According to HSE06, as a correction to r²SCAN+rVV10, the (010) surface of CdZn4Te4Se (Imm2) has an ionization energy I from DFT-HSE06 of 5.71 eV and a HSE06 electron affinity of 3.68 eV.

At the r²SCAN level, NaSc4S5 (R-3m) shows a bulk modulus B0 of 79 GPa.

At the r²SCAN+U level, triclinic CuW7(P2O7)8 (P-1, #2) shows a density of 4.36 g cm⁻³ and a decomposition energy (negative if stable) of 8 meV atom⁻¹.

At the HSE06+D3 level, monoclinic RbAg3Te2 (C2/m, #12) shows a magnetic moment per atom of 0.0 μB/atom.

At the HSE06 level, orthorhombic Ga5As3Te3 (Pmm2, #25) shows a calculated band gap Eg of 0.4 eV.

According to r²SCAN, the tetragonal LaPt2Al2(101) surface (P4/nmm, #129) has a surface energy σ of 1.3 J m⁻².

According to r²SCAN, monoclinic PuFeSi2 (P21/m, #11) has a ΔHf of -0.5 eV per atom.

According to r²SCAN+rVV10, a neutral vacancy on the Te sublattice (VTe) in trigonal Cu2PdTe6 (P-31m, #162) (Te-rich) has a ΔEf of 0.9 eV.

According to r²SCAN, monoclinic ZrTi5C3 (C2/m, #12) has a shear modulus G of 106 GPa and an elastic modulus of 267 GPa.

According to r²SCAN+D4, Bi2AsS2 (C2/m) has an atomic volume of 26 Å^3/atom.

According to r²SCAN+rVV10, trigonal In16Ge15OsTe48 (P31m, #157) has a density of 6.03 g cm⁻³, a decomposition energy (negative if stable) of 29 meV atom⁻¹ and a cohesive energy of 3.14 eV per atom.

According to r²SCAN, rhombohedral La6UO12 (R-3, #148) has a r2SCAN-calculated ε_inf of 4.29.

At the r²SCAN+rVV10 level, rutile SnO2 (P42/mnm) (face: (3 0 1)) shows a surface energy weighted by Wulff facet area fractions of 1.79 J m⁻², a percentage of total facet area from the dominant form in the equilibrium morphology of 32 %, a flatness of the equilibrium crystal habit of 1, a particle elongation (Gibbs–Wulff construction) of 1.25, a Wulff shape sphericity Ψ of 0.944 and a formation energy of a 5 nm nanoparticle of -1.783 eV per atom.

According to r²SCAN, the beta1-trinickel silicide(211) surface (no spin) has a surface energy σ of 2.5 J m⁻².

At the r²SCAN level, GdPdCu4 (F-43m) shows a shear modulus G of 48 GPa and an elastic modulus of 128 GPa.

At the r²SCAN level, orthorhombic ZrTa2B4 (Immm, #71) shows a ΔHf of -0.9 eV per atom.

According to r²SCAN, tetragonal holmium vanadate (I41/a, #88) has a static relative permittivity εr screening a point charge of 15.2.

At the GLLB-SC level, beta-antimony(III) bromide shows a calculated minimum direct gap minus fundamental gap from GLLB-SC of 0.10 eV.

At the an optimally tuned hybrid (PBE-based, with a spin-orbit correction) level, Rb2Ag2HfSe4 (C222) shows a calculated smallest vertical gap minus fundamental gap at the optimally tuned hybrid level of 0.49 eV.

At the HSE06 level, trigonal AcMgAgP2 (P3m1, #156) shows a calculated band gap Eg of 1.4 eV.

According to r²SCAN, F in an interstitial position (F(i)) in monoclinic Hf3C2O (C2/m, #12) has an interstitial fluorine binding energy of 2.87 eV, a change in cell volume induced by one extra fluorine atom of 10.8 Å3 and a ΔM_tot of the cell on adding one F atom of 0.00 μ_B.

At the r²SCAN+rVV10 level, hexagonal Y3AlN2 (P63/mmc, #194) shows an atomic volume of 18 Å^3/atom.

According to r²SCAN, interstitial F in Ni2Pd (I4/mmm) has an interstitial fluorine binding energy of 0.35 eV, a change in cell volume induced by one extra fluorine atom of 15.9 Å3 and a ΔM_tot of the cell on adding one F atom of 1.67 μ_B.

According to r²SCAN, monoclinic Ta4CN (C2/m, #12) has a density of 15.29 g cm⁻³, a decomposition energy (negative if stable) of 47 meV atom⁻¹, a cohesive energy of 8.20 eV per atom and a DOS at the Fermi level of 0.38 per eV per atom.

According to a learned potential (on structures that it relaxed and DFT didn't), trigonal FeGaTeO6 (P-31c, #163) (ion: O, by: vacancy, directions: 1) has an O vacancy migration barrier along the lowest-energy path (machine-learning potential) of 2.05 eV.

According to r²SCAN, harmonic, tetragonal Zr4Au3 (I4/mmm, #139) has a r2SCAN wavenumber of the lowest Γ-point optical phonon (negative when imaginary) of 59 cm-1, a highest zone-centre mode frequency from r²SCAN, neglecting LO–TO splitting of 215 cm-1, a r2SCAN frequency of the softest cell-doubling mode (imaginary shown as negative) of 32 cm-1, a wavenumber of the largest imaginary mode at the r²SCAN level (written as negative, 0 if absent) of 0 cm-1, a maximum phonon frequency (r2SCAN) of 230 cm-1 and an average phonon frequency (r2SCAN) of 125 cm-1.

According to a fit to the RPA's screening (on r²SCAN's bands), Sr4Al6WO16 (I-43m) has a range-separation parameter of the model dielectric function of 1.32 Å⁻¹.

At the r²SCAN level, monoclinic Th4As3S (P2/c, #13) shows a magnetic moment per atom of 0.0 μB/atom.

At the HSE06 level, CaSiTeO6 (P312) shows an atomic volume of 12 Å^3/atom.

According to r²SCAN, tetragonal Sc2Mo (P4/nmm, #129) has an atomic volume of 21 Å^3/atom.

At the r²SCAN+rVV10 level, orthorhombic Sn3Se (Pmm2, #25) shows an atomic volume of 27 Å^3/atom.

According to r²SCAN, tetragonal ScTi3As2 (I4mm, #107) has a particle elongation (Gibbs–Wulff construction) of 1, a flatness of the equilibrium crystal habit of 1.06, a surface energy weighted by Wulff facet area fractions of 1.49 J m⁻², a formation energy of a 5 nm nanoparticle of -0.813 eV per atom and a Wulff shape sphericity Ψ of 0.93.